Computed values

* GeO2 on Ge(001), Ge atom (bonded to 4 O at 1.71 to 1.91 Å; 3.2 Å from the defect's centre; 3.2 Å into the amorphous GeO2 from the interface) at an O vacancy (charge 0; 4.9 Å into the amorphous GeO2 from the interface) in a stack: r2SCAN ΔSCF on HSE06 geometries (remark: atoms' shifts narrowly missed their lab check; one small model of the interface; atoms move off their sites; a final state kept from drawing electrons into an empty level; includes this model's interface dipole; not converged with the cell's size) Ge 2p core-level shift relative to the mean binding energy inside defect-free Ge 2.60 eV
* diamond-cubic germanium, substitutional Au, at the measured lattice, charge -1, atom: Ge with 3 Ge at 2.42 to 2.45 Å and 1 Au at 2.43 Å, 2.4 Å from the defect: r2SCAN ΔSCF (remark: such values missed their lab check; the ground state's spin is unsure; one k-point can split like atoms by about 0.3 eV) Ge 2p core-electron binding energy shift (ΔCEBE) relative to the pristine lattice -0.76 eV, initial-state Ge 2p binding-energy shift with respect to the pristine crystal -0.71 eV, final-state contribution to the Ge 2p core-level shift relative to the perfect crystal -0.05 eV